Calculated properties

alpha-Si3N4 [P31c], interstitial Mn
functional: HSE06 hybrid DFT
remark: a lower state may be missing; this method missed its lab check on levels
spectral width of the emission at T = 300 K (h⁺ capture, initial q = +1): 0.59 eV

carbon [Fd-3m], point defect F_i
functional: DD-RSH-CAM
remark: a lower state may be missing; not converged with the cell's size; this method missed its lab check on levels
spectral width of the emission at T = 300 K (h⁺ capture, initial q = -1): 0.45 eV

HfO2 [Pca21], W on Hf's site
functional: HSE06 hybrid DFT
PL band width W(300 K) for electron capture by the +2 state: 0.69 eV

B-tantalum(V) oxide, point defect Cd_Ta
functional: DD-RSH-CAM
PL band width W(300 K) for electron capture by the -2 state: 0.86 eV

alpha-beryllia, point defect Ru_Be
functional: DD-RSH-CAM
PL band width W(300 K) for electron capture by the +1 state: 0.92 eV

α-aluminum trifluoride, point defect Cl_F
functional: DD-RSH-CAM
PL band width W(300 K) for electron capture by the +1 state: 0.87 eV

indium gallium zinc oxide [R3m], point defect Ba_Zn
functional: DD-RSH-CAM
PL band width W(300 K) for electron capture by the +1 state: 0.67 eV

4H-silicon carbide, point defect Br_C, Wyckoff 2b site, 4-fold coordinated by Si, mean neighbour distance 1.88 Å
functional: DD-RSH-CAM
spectral width of the emission at T = 300 K (h⁺ capture, initial q = +2): 0.43 eV

cubic yttrium(III) oxide [Ia-3], point defect N_i
functional: HSE06 hybrid DFT
remark: a lower state may be missing; this method missed its lab check on levels
spectral width of the emission at T = 300 K (h⁺ capture, initial q = -1): 0.83 eV

2H-molybdenum diselenide, point defect Ru_Mo
functional: HSE06 hybrid DFT
PL band width W(300 K) for electron capture by the +1 state: 0.24 eV

zinc-blende boron phosphide [F-43m], point defect W_B
functional: DD-RSH-CAM
PL band width W(300 K) for electron capture by the +1 state: 0.23 eV

ScAl7N8 [Cm], point defect As_N, ordered-alloy cell, site 2a, Al coordination number 4, mean interatomic distance to these Al atoms 1.94 Å
functional: HSE06 hybrid DFT
PL band width W(300 K) for electron capture by the +1 state: 0.57 eV